Computed values

formula	symmetry	system	method	remark	isotropic ²⁷Al HFCC [MHz]	²⁷Al anisotropic hyperfine constant b (A∥ = a + 2b) [MHz]
2H-AlN	-	Sr-for-Al substitution (Sr_Al), charge +2, spin 3/2, about Cs symmetry, nucleus: Al with 4 N at 1.85 to 1.94 Å, 1.94 Å from the atom with the most spin, mean of 2 alike	PBEsol on HSE06 geometries	the ground state is unsure; the isotropic part lacks core polarization	-4.90	0.21
α-Al2O3	R-3c	Y on Al's site next to interstitial O, charge -1, spin 1/2, about C1 symmetry, nucleus: Al with 7 O at 1.85 to 2.13 Å, 2.0 Å from the atom with the most spin	DD-PBE0 on HSE06 geometries	this charge is never the stable one; the isotropic part lacks core polarization	-30.8	-0.76
rutile TiO2	P4_2/mnm	Al–Mg defect pair (Al_Ti–Mg_Ti), charge 0, spin 1/2, about C1 symmetry, nucleus: Al with 6 O at 1.77 to 2.04 Å, part of the defect, 2.04 Å from the atom with the most spin	r2SCAN on HSE06 geometries	a lower, rearranged state exists; the isotropic part lacks core polarization	-9.27	1.04
h-BN	P63/mmc	Al on B's site, at the measured lattice, charge -1, spin 1/2, about Cs symmetry, nucleus: Al with 3 N at 1.78 to 1.79 Å, part of the defect, 2.42 Å from the atom with the most spin	PBEsol on HSE06 geometries	this charge is never the stable one; the isotropic part lacks core polarization	359	26.3
ordered Hf0.5Zr0.5O2	Pc	Al–Ta defect pair (Al_Hf–Ta_Hf), polar orthorhombic phase, Hf and Zr in alternate (001) planes, charge -1, spin 1/2, about C1 symmetry, nucleus: Al with 6 O at 1.89 to 2.12 Å, part of the defect, 3.75 Å from the atom with the most spin	HSE06	the isotropic part lacks core polarization	0.16	0.37